Computed values

When a surface Al atom (bonded to 3 O, and to N of the adsorbate; 0.7 Å below the adsorbate-free surface's top heavy atom) beside intact adsorbed NH on amorphous Al2O3 with 7.2 OH groups/nm² (coverage 0.90 per nm²) is calculated with r2SCAN ΔSCF on r2SCAN+rVV10 geometries (remark: one small patch, and a learned potential made the glass; the surface is metastable, as it has a lower form; at best metastable, as a reacted form is lower; a bond of the surface opens), the ΔBE(Al 2p3/2) vs. the substrate peak is 0.04 eV, the Al 2p3/2 core-level shift excluding final-state screening, relative to the same line of the substrate is -0.42 eV and the final-state relaxation term in BE(Al 2p3/2) − BE(substrate Al 2p3/2) is 0.46 eV.